The reaction N-H* + InMe3 → N-InMe2* + CH4 (first ligand exchange) on α-cristobalite SiO2(101) with 4.9 NH2 per nm² (1.63 nm² cell) was studied in transition-state theory on r2SCAN+rVV10 (remark: this method missed its lab check on barriers; the surface is metastable, as it has a lower form), where its common logarithm of the rate coefficient in s⁻¹ for reaction from the adsorbed state at T = 100 °C equals -2.7, its common logarithm of the rate coefficient in s⁻¹ for reaction from the adsorbed state at T = 200 °C equals 0.6, its common logarithm of the rate coefficient in s⁻¹ for reaction from the adsorbed state at T = 300 °C equals 2.7 and its common logarithm of the rate coefficient in s⁻¹ for reaction from the adsorbed state at T = 400 °C equals 4.2.

The H_i–Si_Zr complex in m-zirconium dioxide (charge +1, C1 symmetry, local vibrational mode: the highest of 6, mainly a stretch of O-H) was studied in r2SCAN meta-GGA, where its kinetic energy distribution (KED) fraction for the H atom in the defect equals 0.94 and its fraction of the mode's kinetic energy on one O atom 0.99 Å from the defect H atom equals 0.06.

gaseous HfCp2(NH2) (name: amidobis(cyclopentadienyl)hafnium) was studied in binary-encounter-Bethe (BEB) theory on Hartree-Fock orbitals with an ωB97M-V threshold (remark: not checked against measurements; Hartree-Fock's electronic state may differ from DFT's), where its electron-impact ionisation rate coefficient for Maxwellian electrons at kT = 2 eV equals 2.9e-15 m³/s, its electron-impact ionisation rate coefficient for Maxwellian electrons at kT = 3 eV equals 1.3e-14 m³/s, its electron-impact ionisation rate coefficient for Maxwellian electrons at kT = 5 eV equals 5.6e-14 m³/s and its electron-impact ionisation rate coefficient for Maxwellian electrons at kT = 10 eV equals 2.3e-13 m³/s.

The 11 non-hydroxyl O atoms (those within 4 Å of the defect) at interstitial H (charge -1; as a hydroxyl; nearest metals In at 2.5 Å, In at 2.6 Å, In at 2.6 Å, In at 2.7 Å and Zn at 3.4 Å) in In-Ga-Zn oxide (amorphous, 5:1:3 metal atomic ratio) was studied in r2SCAN meta-GGA (remark: not checked against measurements; a learned potential made the glass; it may ionize in a larger cell; metals trap two of the electrons, and in HSE06 such forms are almost never as stable as charge +1; includes a lasting rearrangement of the glass; without the cell's charged background, about 0.2 eV higher per unit of positive charge), where its mean initial-state O 1s core-level shift (CLS) in binding energy vs. the same atoms without the defect equals 0.17 eV.

the reaction 3 Al(N(CH3)2)3(g) + Sc(N(CH3)2)3(g) → Al3Sc(s) + 12 CH3NCH2(g) + 6 H2(g) was studied in optB88-vdW//rev-vdW-DF2 (remark: this method missed its lab check, putting depositions too far uphill), where its electronic reaction energy ΔE_r equals 16.21 eV, its Gibbs free energy change at 200 °C for gaseous reactants and products each at 1 bar equals 4.34 eV, its Gibbs free energy change at 300 °C for gaseous reactants and products each at 1 bar equals 2.29 eV and its Gibbs free energy change at 400 °C for gaseous reactants and products each at 1 bar equals 0.23 eV.

Within HSE06 hybrid DFT, GaNiY in Pnma (r2SCAN cell and atomic positions, with c > a > b) is found to have a ballistic-limit conductance per cross-sectional area, current crossing the (001) plane of 0.356 ×10¹⁵ S/m², a ballistic-limit conductance per cross-sectional area, current crossing the (100) plane of 0.462 ×10¹⁵ S/m², a ballistic-limit conductance per cross-sectional area, current crossing the (010) plane of 0.508 ×10¹⁵ S/m², a ballistic-limit conductance per cross-sectional area, current crossing the (110) plane of 0.516 ×10¹⁵ S/m², a ballistic-limit conductance per cross-sectional area, current crossing the (101) plane of 0.433 ×10¹⁵ S/m² and a ballistic-limit conductance per cross-sectional area, current crossing the (011) plane of 0.478 ×10¹⁵ S/m².

A surface F atom (bonded to 3 In; 1.2 Å below the surface's top heavy atom; one of 4 alike) of fluorinated bixbyite In2O3(111), with 10.1 F per nm² was studied in r2SCAN ΔSCF on r2SCAN+rVV10 geometries (remark: its lab check passed, but had no case like this; one of several forms of this termination), where its F 1s photoelectron peak position on a vacuum-referenced binding-energy scale calibrated with one experimental line equals 691.32 eV.

The metal atom (of those within 4 Å) whose 1s level changes most at an O vacancy (charge +2) in In-Ga-Zn oxide (amorphous, 2:3:1 metal atomic ratio) was studied in HSE06 ΔSCF on r2SCAN geometries (remark: not checked against measurements; a learned potential made the glass; some sites include a lasting rearrangement of the glass), where its 1σ scatter in ΔE_B(Ga 2p) over 6 sites where the atom is Ga equals 0.40 eV.

Within HSE06 hybrid DFT, the point defect S_O in monoclinic hafnia in P21/c (charge -1, spin 1/2, on the O site with 3 Hf at a mean 2.08 Å, about C1 symmetry, nucleus: Hf with 7 O at 2.05 to 2.24 Å, 3.31 Å from the atom with the most spin) (remark: hardly checked against measurements for such a metal; the orbital term is left out, and may be large; the isotropic part lacks core polarization) is found to have a smallest-magnitude principal value of the ¹⁷⁷Hf hyperfine tensor of 7.96 MHz, a hafnium-177 hyperfine interaction tensor eigenvalue with the middle absolute value of 9.38 MHz and a ¹⁷⁷Hf A-tensor eigenvalue of largest magnitude of 10.1 MHz.

Within r2SCAN+rVV10, a wurtzite Al0.67Sc0.33N(0001) thin-film capacitor with its top and bottom Mo(110) electrodes shorted together (8 cation planes thick, ordered alloy with zigzag chains of the rarer cation, bcc Mo strained to fit the film, abrupt single-domain model, with 2/3 N added for each outermost cation at its top interface, polarized away from the top interface) (remark: not checked against measurements; an electrode reconstructed) is found to have an out-of-plane electric field E_film (negative if opposed to the polarization P) of -2.4 MV/cm.

Within rev-vdW-DF2, Mo(PhEt)2 adsorbed on Mo(110) (PhEt: ethylbenzene) is found to have a shortest C–Mo bond length between adsorbate and surface of 2.24 angstrom, a maximum C–C bond distance in the adsorbate of 1.53 angstrom and a maximum Mo–C bond distance in the adsorbate of 2.48 angstrom.

Within PBE0-D3(BJ)//ωB97X-D3(BJ), the unimolecular decomposition of CuHCl(g) to CuH(g) and Cl(g) (remark: not checked against measurements; the double hybrid and the other functionals disagree) is found to have a bond dissociation energy D_0 of 2.55 eV.

A surface Si atom (bonded to 3 C, and to O of the adsorbate; level with the adsorbate-free surface's top heavy atom; one of 2 alike) beside reacted O2 (split into 2 × OH (with H from the slab, on Si)) on 4H-SiC(0001):H (one H on every first-layer Si) (areal coverage of 1.02 per square nanometer) was studied in HSE06 ΔSCF on r2SCAN+rVV10 geometries (remark: other products may be lower), where its Si 2p3/2 BE (vs. E_vac of the adsorbate-free surface, one-point calibration to experiment) equals 105.94 eV and its ΔBE(Si 2p3/2) vs. the substrate peak equals 0.30 eV.

gaseous WF4(OH) (name: tetrafluoro(hydroxo)tungsten) was studied in ωB97X-D3(BJ), where its ∠(F–W–O)_max equals 113 degrees.

The point defect Mo_Ge in rutile germania (lowest-energy structure taken separately for each charge) was studied in HSE06 hybrid DFT (remark: not checked against measurements), where its transition level ε(+/0) measured from the VBM equals 2.45 eV, its linear pressure coefficient of ε(+1/0) − E_VBM equals 8 meV/GPa and its pressure coefficient of the (+1/0) transition level relative to the conduction band, as depth below the CBM equals 45 meV/GPa.

A surface Ir atom (bonded to 9 Ir, and to Pt of the adsorbate; level with the adsorbate-free surface's top heavy atom; one of 3 alike) beside the adsorbed product of the step Pt(MeCp)Me3 → Pt(MeCp)Me2* + Me* on bare (111)-oriented iridium surface (areal coverage of 0.98 per square nanometer) was studied in PBEsol ΔSCF on r2SCAN+rVV10 geometries (remark: its lab check passed, but had no case like this; the product may have lower forms), where its Ir 4f7/2 core-level binding energy (CLBE, Fermi-level reference, aligned to one measured peak) equals 60.38 eV and its ΔBE(Ir 4f7/2) vs. the substrate peak equals -0.43 eV.